First-principles data

InGaPSb (Pmm2), -2.4% biaxial strain in the (100) plane
functional: SevenNet-0 (machine-learned potential)
E(ε) − E(0): 7.639 meV per atom
mean in-plane stress (negative in compression): -1.844 GPa

TaVO4 (P2/m)
functional: PBE
remark: not the ground state
cell volume per atom: 11.3 Å^3/atom

Sn4S7Te (R3m)
functional: PBEsol
cell volume per atom: 24.3 Å^3/atom

SnSi7 (P-43m)
functional: r2SCAN
calculated band-gap energy: 0.41 eV

NbMoSe2Te2 (P-6m2)
functional: LDA
electronic density of states near the Fermi level (within about 0.2 eV): 0.816 states/eV per atom

Hf3Al3C5 (P63/mmc)
functional: PBEsol
ρ_calc: 8.647 g/cm^3
mean distance to the closest neighbouring atom: 2.126 Å
a: 3.314 Å
c-axis lattice parameter: 27.32 Å
avg. NN distance at the Hf site (6 neighbors): 2.353 Å

Fe7Co (Im-3m), +2% biaxial strain in the (001) plane
functional: SevenNet-l3i5 (machine-learned potential)
cell volume per atom: 11.8 Å^3/atom

simple cubic Bi (Pm-3m)
functional: r2SCAN+D4
elastic tensor component C44: 7.47 GPa
Poisson's ratio (Voigt–Reuss–Hill average): 0.329
experiment: Bi (rhombohedral): Poisson's ratio 0.33 (polycrystal, derived from measured elastic moduli)

AgGaS2 (silver gallium disulfide) (P-6m2)
functional: HSE06
calculated band-gap energy: 0.00 eV
experiment: AgGaS2 (I-42d): band gap 2.7 eV (300 K, thermal gap)

α-quartz SiO2 (P3221), -2% biaxial strain in the (0001) plane
functional: PET-OMAD-S+D3(BJ) (machine-learned potential)
wavenumber of the lowest-lying optical phonon at the Brillouin zone centre (negative if imaginary): 136.6 cm^-1

1T-stannic sulfide, -2.4% biaxial strain in the (0001) plane
functional: LDA
calculated band-gap energy: 1.15 eV
experiment: SnS2 (P-3m1): band gap 2.28 eV (single crystal, p-type, halogen-free vapor transport, 5% excess sulfur)

YGaAlN3 (Cm), +3% uniaxial strain along [100]
functional: PBE
static ε_r: 13.9

In5P4As (Imm2), -1.5% uniaxial strain along [010]
functional: PBE
calculated band-gap energy: 0.20 eV

RuCoSi4 (P4/mmm)
functional: AM05
ΔE_f: -0.47 eV per atom

IrCoNi2Si4 (Pm), +2.4% biaxial strain in the (001) plane
functional: PBE
electronic density of states near the Fermi level (within about 0.2 eV): 0.347 states/eV per atom
E(ε) − E(0): 13.15 meV per atom
mean in-plane stress (negative in compression): 6.666 GPa

CoCu3Al3 (R3m)
functional: MACE-MPA-0 (machine-learned potential)
compression modulus: 114 GPa

W2Se3Te (Pmc21)
functional: PET-OMat-S+D3(BJ) (machine-learned potential)
cell volume per atom: 21.3 Å^3/atom

LiAgB2Si2 (P-3m1), at 3 GPa
functional: BLYP
cell volume per atom: 14.0 Å^3/atom

ZnO (zinc monoxide)
functional: PBE
calculated min. direct gap: 0.821 eV
experiment: band gap 3.4 eV (0 K)

Ti2N2O (Cc), -1.2% biaxial strain in the (001) plane
functional: PBE
distance from N to its farthest first-shell neighbor: 2.289 Å
strain perpendicular to the (001) plane: 0.983 %

Co2NiCu2Al5 (P4mm), +1.5% biaxial strain in the (001) plane
functional: LDA (VWN)
net magnetic moment μ: 0.00 μB per atom

corundum divanadium trioxide, +4.5% shear strain between [11-20] and [1-100]
functional: PET-OMat-S (machine-learned potential)
E(ε) − E(0): 4.102 meV per atom
shearing stress (τ): 2.848 GPa

Sr2HfZrO6 (Fm-3m)
functional: r2SCAN
remark: without LO-TO splitting
top zone-centre optical mode: 867 cm^-1

CsBaI3 (Pm-3m)
functional: GW (G0W0 from LDA)
calculated min. direct gap: 5.423 eV

PbSbAsO6 (P-31c), -2.4% biaxial strain in the (0001) plane
functional: r2SCAN+rVV10
remark: doubtful: it includes the strain energy of another functional's geometry
E(ε) − E(0): 8.216 meV per atom

NiAu2O4 (I41/a)
functional: PET-OMAD-S (machine-learned potential)
remark: without LO-TO splitting
top zone-centre optical mode: 610 cm^-1

KNbO3 (Pm-3m)
functional: PBEsol
ρ_calc: 4.743 g/cm^3
mean distance to the closest neighbouring atom: 2.155 Å
a: 3.980 Å
experiment: density 4.634 g/cm³ (cubic perovskite, calculated from crystal structure), a = 4.02 Å (E2_1 (perovskite type), listed as cubic, diffraction)

PtNi3HfSi (P3m1)
functional: vdW-DF2
electronic density of states near the Fermi level (within about 0.4 eV): 0.659 states/eV per atom

Cs4V2S5 (Cm)
functional: PBEsol
a: 11.85 Å
length of lattice vector b: 7.844 Å
c-axis lattice parameter: 9.439 Å
ρ_calc: 3.014 g/cm^3
mean distance to the closest neighbouring atom: 2.626 Å
lattice angle β of the conventional cell: 94.17 °

ScInSe2Te, sheet
functional: PBE
remark: doubtful
electron affinity χ: 4.71 eV

WS2 (tungsten(IV) sulfide) (P63/mmc), -3% biaxial strain in the (0001) plane
functional: GFN1-xTB (tight binding)
calculated band-gap energy: 1.83 eV
experiment: unstrained WS2 (2H, P63/mmc): band gap 1.4 eV (bulk, indirect)

Th2Sn3Bi3 (R-3m), -1.5% uniaxial strain along [0001]
functional: r2SCAN
calculated band-gap energy: 0.00 eV